DFT results

According to PBE0-D3(BJ)/SMD//B3LYP-D4, the hydrolytic cleavage of Ge–H by liquid water in the Ge(SiH3)2(OH)–H cluster representing SiGe (3 additional explicit water molecules, pure water, direct pathway without an adduct) (remark: this method missed its lab check; ωB97M-V's barriers for Ge and SiGe are far above those from measured etch rates) has a Gibbs energy barrier at 25 °C (largest rise from the reactants or any minimum reached first) of 151.3 kJ/mol and a log10 of the Eyring rate per bond in s⁻¹ (25 °C, in pure water) of -13.7. At the r2SCAN meta-GGA level, an O atom (bonded to 2 In and 2 Zn; 3.80 Å from the defect) at an O vacancy holding one H (charge +1; as H on metal; the missing O was bonded to 2 In and 1 Zn; nearest metals Zn at 1.9 Å, In at 1.9 Å, In at 2.1 Å, Zn at 3.4 Å and Zn at 3.5 Å) in amorphous In-Zn oxide (In:Zn = 1:1) (remark: such values missed their lab check; a learned potential made the glass) shows a quadrupole coupling C_Q of ¹⁷O of -2.37 MHz and a field-gradient asymmetry η of 0.52. At the DFT-LDA level, Mg and Ti co-doped wurtzite AlN (8.33% and 8.33% of cation sites, respectively) ((0001) film, εxx = εyy = +2%, single SQS cell (Al40Mg4Ti4N48)) (remark: not checked against measurements) shows a static permittivity perpendicular to c (at fixed strain) of 9.29 and a static permittivity along c (at fixed strain) of 12.46. According to r2SCAN+rVV10, the band of the N-H stretch of hydrogen-bonded NH2 bonded to two Si (the higher in wavenumber of 2 such; one mode per cell) at the reacting site after the step N-H* + MoF6 → N-MoF5* + HF on β-Si3N4(0001) with 6.0 NH2/nm² and 6.0 NH/nm² (1.5 nm² per periodic cell) (remark: the product may have lower forms) has a mean length of the stretching bonds of 1.044 Å, a Cartesian force constant between the bond's two atoms (along the bond) of 29.1 eV/Å² and a hydrogen-bond length from H to N of 1.80 Å. At the r2SCAN on r2SCAN+rVV10 geometries level, a C atom (in C2H6Al; bonded to 3 H and Al, and to Ru of the surface) of the adsorbed product of the step AlMe3 → AlMe2* + Me* on adsorbate-free Ru(0001) (at a coverage of 0.99/nm²) (remark: the product may have lower forms) shows a Bader charge of C (ground state) of -0.58 e, a Bader charge of C (with the core hole, counting its charge) of -1.28 e and an adsorbate's gain of Bader electrons with the core hole (which overstates the charge transfer) of 0.64. According to ωB97M-V//ωB97X-D3(BJ), the gas-phase ion-pair formation e⁻ + InCl2(Me-amd) → InCl2⁻ + Me-amd⁺ (rearranged) + e⁻ (Me-amd: N,N'-dimethylacetamidinato) (remark: not checked against measurements) has a thermochemical threshold energy at 0 K of 8.40 eV. At the HSE06 ΔSCF level, an O atom (bonded to 3 Al at 1.74 to 1.79 Å; 2.3 Å from the defect's centre; 5.2 Å into the amorphous Al2O3 from the interface) at an O vacancy (charge 0; 4.2 Å into the amorphous Al2O3 from the interface) in a stack of amorphous Al2O3 on amorphous In3GaZn2O8 (remark: atoms' shifts narrowly missed their lab check; one small model of the interface) shows a core-level O 1s binding-energy shift (relative to the same atom without the defect) of -0.16 eV. At the B3LYP-D4/C-PCM with no outer waters level, aqueous [Pb(NH3)4(H2O)]²⁺ (roughly square pyramidal, singlet) shows a highest harmonic wavenumber of 3845 cm-1.